Calculated properties

Sr$_3$Au$_2$Al$_4$ [C2/m], 197Au Mössbauer resonance; r²SCAN; gold quadrupole splitting Δ -1.45 mm/s; V$_{zz}$(Au) -12.8 ×10²¹ V/m²; EFG asymmetry parameter η at the Au site 0.65
Ir$_2$Sn$_3$ [C2/c], 193Ir Mössbauer resonance; r²SCAN; iridium quadrupole splitting Δ 2.76 mm/s; V$_{zz}$(Ir) 16.3 ×10²¹ V/m²; EFG asymmetry parameter η at the Ir site 0.78
TaNb$_{14}$Au [P4/mmm], 197Au Mössbauer resonance; r²SCAN; gold quadrupole splitting Δ -0.04 mm/s; V$_{zz}$(Au) -0.38 ×10²¹ V/m²; EFG asymmetry parameter η at the Au site 0.00
CaAgAuSi2 [I-4m2], 197Au Mössbauer spectrum; r²SCAN; gold quadrupole splitting Δ -0.54 mm/s; V$_{zz}$(Au) -5.11 ×10²¹ V/m²; EFG asymmetry parameter η at the Au site 0.00
Cu$_4$AuAl [C2/m], 197Au Mössbauer resonance; r²SCAN; gold quadrupole splitting Δ 0.73 mm/s; V$_{zz}$(Au) 6.52 ×10²¹ V/m²; EFG asymmetry parameter η at the Au site 0.59
La$_2$AuZn$_3$Al$_4$ [P$\bar{4}$m2], 197Au Mössbauer resonance; r²SCAN; gold quadrupole splitting Δ -1.70 mm/s; V$_{zz}$(Au) -16.0 ×10²¹ V/m²; EFG asymmetry parameter η at the Au site 0.00
BaIrZn$_2$Ge [P4/mmm], 193Ir Mössbauer resonance; r²SCAN; iridium quadrupole splitting Δ 0.76 mm/s; V$_{zz}$(Ir) 4.90 ×10²¹ V/m²; EFG asymmetry parameter η at the Ir site 0.00
Sc$_2$RhIrIn$_4$ [Amm2], 193Ir Mössbauer resonance; r²SCAN; iridium quadrupole splitting Δ 2.16 mm/s; V$_{zz}$(Ir) 12.2 ×10²¹ V/m²; EFG asymmetry parameter η at the Ir site 0.97
Dy$_2$Au$_2$Sn [P4$_2$/mnm], 197Au Mössbauer resonance; r²SCAN; gold quadrupole splitting Δ -1.09 mm/s; V$_{zz}$(Au) -10.3 ×10²¹ V/m²; EFG asymmetry parameter η at the Au site 0.03
Y$_2$IrPdIn$_4$ [Amm2], 193Ir Mössbauer resonance; r²SCAN; iridium quadrupole splitting Δ 1.52 mm/s; V$_{zz}$(Ir) 8.58 ×10²¹ V/m²; EFG asymmetry parameter η at the Ir site 0.97
Hf$_3$Au$_2$Al [Fd$\bar{3}$m], 197Au Mössbauer resonance; r²SCAN; gold quadrupole splitting Δ 1.55 mm/s; V$_{zz}$(Au) 14.6 ×10²¹ V/m²; EFG asymmetry parameter η at the Au site 0.00
KAuPSe$_2$S [C2/m], 197Au Mössbauer resonance; r²SCAN+rVV10; gold quadrupole splitting Δ -5.05 mm/s; V$_{zz}$(Au) -47.6 ×10²¹ V/m²; EFG asymmetry parameter η at the Au site 0.05
Sr2IrPdIn4 [Amm2], 193Ir Mössbauer spectrum; r²SCAN; iridium quadrupole splitting Δ 2.52 mm/s; V$_{zz}$(Ir) 16.2 ×10²¹ V/m²; EFG asymmetry parameter η at the Ir site 0.23
Nb$_6$Pd$_5$Au [Immm], 197Au Mössbauer resonance; r²SCAN; gold quadrupole splitting Δ -1.37 mm/s; V$_{zz}$(Au) -12.9 ×10²¹ V/m²; EFG asymmetry parameter η at the Au site 0.00
IrSe$_2$Br$_{12}$ [C2/m], 193Ir Mössbauer resonance; r²SCAN+rVV10; iridium quadrupole splitting Δ 4.49 mm/s; V$_{zz}$(Ir) 25.5 ×10²¹ V/m²; EFG asymmetry parameter η at the Ir site 0.96
Y$_3$MgAu$_2$ [P4/mmm], 197Au Mössbauer resonance; r²SCAN; gold quadrupole splitting Δ -0.61 mm/s; V$_{zz}$(Au) -5.77 ×10²¹ V/m²; EFG asymmetry parameter η at the Au site 0.00
NiPdAu$_2$Bi$_6$ [P2$_1$/c], 197Au Mössbauer resonance; r²SCAN+rVV10; gold quadrupole splitting Δ 0.71 mm/s; V$_{zz}$(Au) 6.52 ×10²¹ V/m²; EFG asymmetry parameter η at the Au site 0.43
La$_7$Pt$_2$Au$_2$ [Imm2], 197Au Mössbauer resonance; r²SCAN; gold quadrupole splitting Δ -2.26 mm/s; V$_{zz}$(Au) -20.9 ×10²¹ V/m²; EFG asymmetry parameter η at the Au site 0.35
Sr$_2$PdIrO$_6$ [C2/m], 193Ir Mössbauer resonance; r²SCAN; iridium quadrupole splitting Δ -3.06 mm/s; V$_{zz}$(Ir) -19.7 ×10²¹ V/m²; EFG asymmetry parameter η at the Ir site 0.18
ordered Mg$_{2.5}$Zn$_{0.5}$Au [Pbam], 197Au Mössbauer resonance; r²SCAN; gold quadrupole splitting Δ -0.66 mm/s; V$_{zz}$(Au) -5.99 ×10²¹ V/m²; EFG asymmetry parameter η at the Au site 0.50
Sc$_2$Ir$_2$O$_7$ [Fd$\bar{3}$m], 193Ir Mössbauer resonance; r²SCAN; iridium quadrupole splitting Δ -1.00 mm/s; V$_{zz}$(Ir) -6.51 ×10²¹ V/m²; EFG asymmetry parameter η at the Ir site 0.00
Ra$_2$BiIrO$_6$ [Fm$\bar{3}$m], 193Ir Mössbauer resonance; r²SCAN; iridium quadrupole splitting Δ 0.00 mm/s
Ba8AgAu2P [P2/m], 197Au Mössbauer spectrum; r²SCAN; gold quadrupole splitting Δ -0.83 mm/s; V$_{zz}$(Au) -7.08 ×10²¹ V/m²; EFG asymmetry parameter η at the Au site 0.80
YIr$_2$Al$_2$ [I4/mmm], 193Ir Mössbauer resonance; r²SCAN; iridium quadrupole splitting Δ -4.03 mm/s; V$_{zz}$(Ir) -26.1 ×10²¹ V/m²; EFG asymmetry parameter η at the Ir site 0.00
Ba$_2$Pd$_3$AuSn$_4$ [P$\bar{4}$m2], 197Au Mössbauer resonance; r²SCAN; gold quadrupole splitting Δ 0.63 mm/s; V$_{zz}$(Au) 5.92 ×10²¹ V/m²; EFG asymmetry parameter η at the Au site 0.00
NaIr(SO4)2 [C2/m], 193Ir Mössbauer spectrum; r²SCAN; iridium quadrupole splitting Δ 0.78 mm/s; V$_{zz}$(Ir) 4.90 ×10²¹ V/m²; EFG asymmetry parameter η at the Ir site 0.45
Y3RhIr2Zn2In [Amm2], 193Ir Mössbauer spectrum; r²SCAN; iridium quadrupole splitting Δ 3.69 mm/s; V$_{zz}$(Ir) 23.9 ×10²¹ V/m²; EFG asymmetry parameter η at the Ir site 0.03
K$_3$CaIr$_2$O$_9$ [P6$_3$/mmc], 193Ir Mössbauer resonance; r²SCAN; iridium quadrupole splitting Δ -1.26 mm/s; V$_{zz}$(Ir) -8.20 ×10²¹ V/m²; EFG asymmetry parameter η at the Ir site 0.00
SrIr$_3$Al$_2$ [P6/mmm], 193Ir Mössbauer resonance; r²SCAN; iridium quadrupole splitting Δ -3.17 mm/s; V$_{zz}$(Ir) -19.9 ×10²¹ V/m²; EFG asymmetry parameter η at the Ir site 0.44
AgAu$_2$Bi [P4/mmm], 197Au Mössbauer resonance; r²SCAN; gold quadrupole splitting Δ -0.52 mm/s; V$_{zz}$(Au) -4.66 ×10²¹ V/m²; EFG asymmetry parameter η at the Au site 0.54
Ca$_3$IrZn$_3$ [C2/m], 193Ir Mössbauer resonance; r²SCAN; iridium quadrupole splitting Δ -1.68 mm/s; V$_{zz}$(Ir) -10.9 ×10²¹ V/m²; EFG asymmetry parameter η at the Ir site 0.00
Mg$_8$Pt$_2$Au [C2/m], 197Au Mössbauer resonance; r²SCAN; gold quadrupole splitting Δ -1.21 mm/s; V$_{zz}$(Au) -11.2 ×10²¹ V/m²; EFG asymmetry parameter η at the Au site 0.32